{"compound": "low-density a-InGaZnO4 (ρ = 5.24 g/cm³)", "system": "In atom (bonded to 5 O at 2.05 to 2.23 Å), defect-free, quenched sample 2", "method": "r²SCAN", "remark": "such values missed their lab check, which had only other elements; a learned potential made the glass", "C_Q (e²qQ/h) of ¹¹⁵In [MHz]": 241, "EFG asymmetry parameter η": 0.88}
{"compound": "anion dissociation (SiHFCl2⁻ → SiHCl2 + F⁻, gas phase)", "method": "ωB97M-V//ωB97X-D3(BJ)", "remark": "not checked against measurements", "ΔE_diss(0 K) [eV]": 3.56}
{"compound": "orthorhombic CoSb2", "system": "r2SCAN structure, axes c < a < b", "method": "LAK + Boltzmann transport with a constant mean free path", "remark": "the same calculation in r2SCAN missed its lab check; so anisotropic that a polycrystal's value can lie far from the mean", "apparent Hall density at T = 295 K based on the magnitude of the average R_H [×10²² cm⁻³]": 0.752, "Hall mobility per nanometre of carrier mean free path (T = 295 K) [cm2/V·s]": 3.10}
{"compound": "gaseous AlCl2(OH2)", "system": "name: aquadichloroaluminium", "method": "ωB97X-D3(BJ)", "centre-to-ligand Al–Cl distance [Å]": 2.145, "distance between the aluminum and oxygen atoms [Å]": 2.015, "Cl–Al–Cl valence angle [deg]": 115, "θ_Cl-Al-O [deg]": 94}
{"compound": "gaseous LaBr", "system": "name: lanthanum monobromide", "method": "PBE0-D3(BJ)//ωB97X-D3(BJ)", "remark": "a ground state's spin is unsure; not a one-electron transition, so may not be a spectrum's first strong band", "vertical ionization energy [eV]": 5.68}
{"compound": "gas-phase proton-transfer reaction MoO2F2 + HI → MoO2FI + HF", "method": "ωB97M-V//ωB97X-D3(BJ)", "remark": "this method missed its lab check on activation energies", "activation enthalpy at 298 K relative to the separated reactants on the singlet surface [kJ/mol]": 52.1}
{"compound": "anatase TiO2", "space_group": "I41/amd", "system": "Fe on Ti's site, charge +2, spin 2, about Cs symmetry, nucleus: O with 1 Fe at 1.90 Å and 2 Ti at 2.16 to 2.33 Å, 1.9 Å from the atom with the most spin", "method": "PBEsol on HSE06 geometries", "remark": "a lower, rearranged state exists", "a_iso(¹⁷O) [MHz]": -8.14, "axial component of the ¹⁷O hyperfine tensor, (A∥ − A_iso)/2 [MHz]": -23.0, "electric quadrupole interaction constant eQV_zz/h of O-17 [MHz]": -7.20, "Voronoi atomic spin population ρ [electrons]": 0.688}
{"compound": "3C-CSi", "space_group": "F-43m, no. 216", "system": "P interstitial defect, charge +5, no free-carrier scattering, 1e20 defects/cm³, 300 K, relaxation-time approximation", "method": "HSE06 (partly with r²SCAN force constants) + T-matrix and Boltzmann transport", "remark": "the same calculation in r2SCAN missed its lab check on dopants that give free carriers; the defect's scattering is probably a little low; may not be converged in the phonon mesh", "phonon frequency at 50% thermal conductivity accumulation [THz]": 3.0, "mean free path below which phonons carry 50% of the heat [nm]": 1200}
{"compound": "bare RuAl (110) substrate", "system": "surface Al atom (bonded to 6 Ru and 3 Al, and to Ti of the adsorbate; 0.2 Å below the adsorbate-free surface's top heavy atom; one of 2 alike) beside intact adsorbed TiI4, coverage 1.00 per nm²", "method": "r²SCAN+rVV10", "remark": "partly dissociated, with a bond stretched by over 18%; at best metastable, as a reacted form is lower", "minimum Al–Ru bond length [Å]": 2.40, "largest bond length d(Al–Ru) [Å]": 2.60, "min. Al-Al bond distance [Å]": 2.78, "longest Al-Al bond distance [Å]": 2.94, "Al–Ti bond length to the adsorbate [Å]": 2.63}
{"compound": "O3W", "space_group": "P21/c, no. 14", "system": "Mo substituting for W", "method": "DD-RSH-CAM", "remark": "not converged with the cell's size; less sure for a partly filled d or f shell; a charge may not be stable; a less sure level", "(2-/-) double acceptor level above the valence band [eV]": 3.11, "(2-/-) double acceptor level below the conduction band [eV]": 0.78}
{"compound": "epitaxial In0.5Al0.5As on In0.5Ga0.5As(001) with no misfit strain relaxation", "system": "mean line of the regular Al atoms inside the In0.5Al0.5As in a stack", "method": "PBEsol on HSE06 geometries", "remark": "one small model of the interface; the alloy is an ordered stand-in; the frozen core made Al's shifts 12% off in test molecules", "atom-to-atom standard deviation σ of the Al 2p chemical shift (initial state) [eV]": 0.00}
{"compound": "surface reaction C2(ad) → 2 C(ad) on the (Ni,Si)-terminated NiSi(111) slab", "method": "harmonic transition-state theory on optB88-vdW//rev-vdW-DF2", "remark": "the same calculation in rev-vdW-DF2 missed its lab check on barriers", "log10 k_fwd (s⁻¹) at 200 °C": -6.8, "log10 k_fwd (s⁻¹) at 300 °C": -3.3, "log10 k_fwd (s⁻¹) at 400 °C": -0.8}
{"compound": "Ba5Ga5Sn", "space_group": "P-6m2, no. 187", "system": "r2SCAN structure", "method": "HSE06 + Boltzmann transport with a constant relaxation time", "remark": "the same calculation in r2SCAN missed its lab check on Hall coefficients for a constant mean free path; may not be converged", "weak-field ordinary Hall coefficient at 295 K with the magnetic field along the a axis [×10⁻¹⁰ m³/C]": 9.18, "ordinary weak-field Hall coefficient at 295 K with the field along the c axis (negative for electron-like carriers) [×10⁻¹⁰ m³/C]": -9.50, "ordinary R_H at 295 K (low-field limit, directional average, negative if electron-like) [×10⁻¹⁰ m³/C]": 2.95}
{"compound": "Al3Ir", "space_group": "P63/mmc, no. 194", "system": "paired Al and Ir vacancies", "method": "RPBE", "remark": "the same calculation in r2SCAN missed its lab check on diffusion in compounds; a lower path may exist; the crystal distorts easily, so it may depend on the cell", "migration barrier perpendicular to the c axis [eV]": 2.75}
{"compound": "gaseous ZnHI", "system": "name: hydridoiodozinc", "method": "B2GP-PLYP-D3(BJ)//ωB97X-D3(BJ)", "remark": "not checked against measurements", "vertical ionization energy [eV]": 9.66, "ionization energy (adiabatic) [eV]": 9.51, "adiabatic electron affinity [eV]": 0.44}
{"compound": "MgO", "space_group": "Fm-3m", "system": "recoiling Mg atom, bonded to 6 O, 184-atom cell at 0 K, kicked about 3° off [110], 43° from pointing at a bonded neighbour, on a line that passes 0.1 Å from the Mg atom 3.0 Å ahead", "method": "r²SCAN molecular dynamics", "remark": "this method missed its lab check in oxides; the damage is inferred, as a replacement chain ran right across the periodic cell; from the kinematics of one head-on collision with a free atom", "E_min of Xe ions to transfer E_d (any surviving defect) [eV]": 64.9, "threshold electron energy for any lasting knock-on damage [keV]": 294}
{"compound": "Cu2P2Zr", "space_group": "P-3m1, no. 164", "system": "r2SCAN structure", "method": "PBEsol + Boltzmann transport with a constant mean free path", "remark": "not checked against measurements", "orbital magnetoresistance with the field perpendicular to the current (three-axis average, field × mean free path = 100 T nm) [%]": 2.5, "orbital magnetoresistance with the field perpendicular to the current (three-axis average, field × mean free path = 1000 T nm) [%]": 78, "ordinary (orbital) longitudinal magnetoresistance averaged over three axes at a field–mean-free-path product of 100 T nm [%]": 1.2, "ordinary (orbital) longitudinal magnetoresistance averaged over three axes at a field–mean-free-path product of 1000 T nm [%]": 33}
{"compound": "electron-impact fragmentation of POCl3 gas into the cation POCl2⁺ and the atomic anion Cl⁻", "method": "B2GP-PLYP-D3(BJ)//ωB97X-D3(BJ)", "remark": "not checked against measurements", "thermochemical threshold at 0 K [eV]": 8.95}
{"compound": "vitreous Al2O3", "system": "reaction Al-O + HBr → Al-Br + H-O of one molecule with one Al-O bond, mean over 3 typical bonds", "method": "r²SCAN on r²SCAN+rVV10 geometries", "remark": "the same calculation in r2SCAN+rVV10 missed its lab check on reaction energies; a learned potential made the glass; the search is unsure in glasses with a metal; many such bonds gave no path; at some sites the attacked bond doesn't fully break", "energy of the product minus that of the free molecule plus the empty glass [eV]": 2.86}
{"compound": "rutile TiO2 supercell (8 formula units) with 1 Ge substituting for Ti", "system": "(001) film at +2% biaxial strain, space group P-1, the ideal rutile cell's axes a ≤ b", "method": "r²SCAN+rVV10", "remark": "not checked against measurements; functionals disagree on whether it's polar; undoped rutile TiO2 comes out much too soft; includes local shifts around the defects", "ionic contribution to the polarization based on formal charges [μC/cm2]": 0.0}
{"compound": "Sr2TiO4 (Ruddlesden-Popper)", "system": "(001) film at -2% biaxial strain, space group I4/mmm, the ideal Ruddlesden-Popper cell's axes a ≤ b, single domain at 0 K and fixed strain", "method": "r²SCAN+rVV10 with PBEsol's Born charges and ε∞", "remark": "this method missed its lab check", "effective out-of-plane k value over ±1 MV/cm": 21.8, "change in out-of-plane polarization from 0 to 1 MV/cm [μC/cm2]": 1.85, "electrostatic energy density stored at 1 MV/cm along the film normal [J/cm³]": 0.92}
{"compound": "a-SiN:H with 20 at.% H (Si44N62H26 model)", "system": "reaction Si-N + H2 → Si-H + H-N of one molecule with one Si-N bond, at one 1.88 Å bond picked for a low transition state, with the attacked Si bonded to 4 N, and the leaving N to 3 Si at angles of 119° and 129° to the bond", "method": "r²SCAN+rVV10", "remark": "barely checked against measurements; the glass is a bond-switching model; probably about 0.2 eV too low, to judge by coupled cluster on molecules", "ΔE‡ relative to the molecule's lowest minimum beside the bond [eV]": 1.01}
{"compound": "the gas-phase protolysis Mo(CH2CHCH2)Cp(CO)2 + N2H4 → Mo(NH2NH)Cp(CO)2 + CH3CHCH2", "method": "PW6B95-D3(BJ)//ωB97X-D3(BJ)", "remark": "the same calculation in ωB97M-V missed its lab check on transition metals' reaction enthalpies", "enthalpy change of the reaction at 298 K [kJ/mol]": 11.0}
{"compound": "amorphous SiO2 surface with an OH density of 4.1 nm⁻²", "system": "etch step (*O)2Si(OH)2 + HCl(g) → (*O)2SiCl(OH) + H2O(g) (HCl replacing OH), at a site where one Si atom starts bonded to O at 1.60, O at 1.63, O at 1.64, O at 1.64 Å, 1.45 nm² cell", "method": "RPBE//r²SCAN+rVV10", "remark": "not checked against measurements; one patch of a glass that a learned potential made; one site of one small amorphous model; the surface is metastable, as it has a lower form", "adsorption energy of the reactant in the initial state, negative when bound [eV]": 0.02, "overall reaction energy, separated reactants to separated products [eV]": 0.32, "reaction energy before product desorption, relative to the separated reactants [eV]": 0.96, "reaction energy of the product desorption step [eV]": -0.64}
{"compound": "free pair of neutral neon and tungsten atoms", "system": "lowest electronic state found, relative to the separate atoms", "method": "scalar-relativistic CCSD(T)", "remark": "not checked against measurements; lacks spin-orbit coupling, which matters here", "potential energy of interaction with the atoms 1.4 Å apart [eV]": 13.66, "potential energy of interaction with the atoms 1.5 Å apart [eV]": 8.618, "potential energy of interaction with the atoms 1.6 Å apart [eV]": 5.481, "potential energy of interaction with the atoms 1.8 Å apart [eV]": 2.389, "potential energy of interaction with the atoms 2 Å apart [eV]": 1.267, "potential energy of interaction with the atoms 2.2 Å apart [eV]": 0.833}
{"compound": "gas-phase AlBr3(C2H4) fragmentation yielding AlBr3 and C2H4", "method": "ωB97M-V//ωB97X-D3(BJ)", "remark": "not checked against measurements", "bond dissociation energy (BDE) at 0 K [eV]": 0.54}
{"compound": "the gas-phase reaction MnI → Mn + I", "method": "ωB97M(2)//PBE0-D3(BJ)", "enthalpy of bond dissociation at 298 K [kJ/mol]": 225.7}
{"compound": "one K atom on free-standing monolayer 1H-WS2 with one W vacancy", "method": "HSE06+rVV10 on r²SCAN+rVV10 geometries", "remark": "the same calculation in r2SCAN+rVV10 missed its lab check", "binding energy at the most stable site, relative to the free atom (positive = bound) [eV]": 3.46, "E_TS − E_free atom for penetration through the sheet [eV]": -0.69, "energy relative to an adatom on the pristine sheet at its deepest site [eV]": -2.05, "transition-state energy for passing through the sheet, relative to an adatom on the pristine sheet [eV]": 0.71}
{"compound": "Ge", "space_group": "Fd-3m", "system": "In on Ge's site at the coherent twin boundary on (111), charge -1, relative to its site in the bulk", "method": "PBEsol on rescaled r²SCAN geometries (VASP)", "remark": "not checked against measurements", "segregation energy in a hexagonally stacked layer 1.2 Å from the fault centre [eV]": -0.016, "segregation energy in a cubic-stacked layer 2.1 Å from the fault centre [eV]": 0.005}
{"compound": "the aqueous cleavage of the Si-Cl bond of SiH2(SiH3)-Cl (a cluster model of silicon after a halogen's etch) by water (helped by HF)", "system": "3 further explicit waters, etchant at 1 mol/L, associative path", "method": "LC-ωPBE-D3(BJ)/SMD//B3LYP-D4", "remark": "this method missed its lab check; the change with temperature is unreliable; rough, as its top isn't a saddle", "log₁₀(k_TST/s⁻¹) per bond (80 °C, [etchant] = 1 M)": 6.4}
{"compound": "LiCaPb", "space_group": "P-6m2", "system": "r2SCAN structure", "method": "r²SCAN", "average Fermi velocity [×10⁵ m/s]": 4.88}
{"compound": "180° DW on (10-10) in wurtzite-type Al0.750Gd0.250N", "system": "the zigzag inversion boundary IDB*, one random arrangement of 216 sites", "method": "r²SCAN on r²SCAN+rVV10 geometries", "remark": "not checked against measurements", "domain-wall energy [mJ/m²]": 111, "mean E_b for domain wall motion by one step, wall kept flat [mJ/m²]": 438}